{"compound": "Pmc21 InGaN2(010) [wurtzite (10-10)] on Fm-3m CdO(100)", "method": "r2SCAN+rVV10 with HSE06 band edges", "band offset VBM(InGaN₂) − VBM(CdO) [eV]": 0.933, "band offset CBM(InGaN₂) − CBM(CdO) [eV]": 1.65}
{"compound": "F-43m InP(111)B on Pnma SrCaGe(001)", "method": "r2SCAN+rVV10 with HSE06 band edges", "band offset VBM(InP) − VBM(SrCaGe) [eV]": -1.09, "band offset CBM(InP) − CBM(SrCaGe) [eV]": -0.560}